Calculated properties

Task: estimate the HSE06 ΔSCF on r2SCAN geometries result for an In atom (with a share of the trapped electrons; neighbours O at 2.08, 2.12, 2.29 and 2.45 Å; nearest metal In at 2.75 Å; 1.55 Å from the defect) at an O vacancy (charge 0; the missing O was bonded to 2 In and 1 Ga; nearest metals In at 1.5 Å, In at 2.0 Å, Ga at 2.9 Å, Ga at 3.2 Å and In at 3.2 Å) in reduced-density amorphous InGaZnO$_{4}$ (ρ = 5.53 g cm⁻³) (remark: not checked against measurements; a learned potential made the glass).
Answer: XPS chemical shift ΔE$_{b}$ of the In 3d level relative to its mean in the defect-free film -0.30 eV

Q: What does r2SCAN ΔSCF on HSE06 geometries give for an In atom (bonded to 6 O at 2.13 to 2.30 Å; 1.2 Å into the amorphous InGa3Zn2O8 from the interface) in a stack of amorphous Al2O3 on amorphous InGa3Zn2O8 (remark: atoms' shifts narrowly missed their lab check; one small model of the interface)?
A: The E$_{B}$ − ⟨E$_{B}$⟩ for In 3d (average taken inside the amorphous InGa$_{3}$Zn$_{2}$O$_{8}$) is -0.13 eV.

Q: What does LAK ΔSCF on r2SCAN geometries give for the metal atom (of those within 4 Å) whose 1s level changes most at an O vacancy (charge +2) in a-In–Ga–Zn–O with cation ratio In:Ga:Zn = 3:1:1 (remark: not checked against measurements; a learned potential made the glass; without the cell's charged background, about 0.2 eV higher per unit of positive charge; some sites aren't minima in HSE06; some sites include a lasting rearrangement of the glass)?
A: The In 3d binding energy minus its mean value in the defect-free film (averaged over 10 In sites) is 0.40 eV, the In 3d BE shift vs. the defect-free film's In mean (lowest of 10 In sites) is 0.04 eV, the In 3d chemical shift with respect to the average In 3d binding energy in the defect-free film, highest of 10 sites where that atom is indium is 0.80 eV, the In 3d BE shift vs. the defect-free film's In mean (average of the 3 sites with 4 O as bonded neighbors) is 0.62 eV and the In 3d BE shift vs. the defect-free film's In mean (average of the 7 sites with 5 O as bonded neighbors) is 0.30 eV.

Task: estimate the HSE06 ΔSCF result for an In atom (bonded to 4 O at 2.08 to 2.29 Å and 1 In at 3.00 Å; 2.0 Å from the defect's centre; 6.0 Å into the amorphous InGaZnO4 from the interface) at an O vacancy (charge 0; 6.4 Å into the amorphous InGaZnO4 from the interface) in a stack of amorphous Al2O3 on amorphous InGaZnO4 (remark: atoms' shifts narrowly missed their lab check; one small model of the interface).
Answer: indium 3d binding energy minus its average over the interior of the amorphous InGaZnO$_{4}$ lacking the defect -0.40 eV